Calculated properties

ωB97X-D3(BJ) run on transition state for the gas-phase ligand-exchange reaction B(CH2CH3)2(CH3) + Zn(C2H5)2 → B(CH2CH3)3 + Zn(C2H5)(CH3), step 1 of 2 along the singlet reaction coordinate finished: Zn–C distance (bond formed in the reaction) = 2.54 Å, Mayer bond order for the zinc–carbon bond established in the course of the reaction = 0.10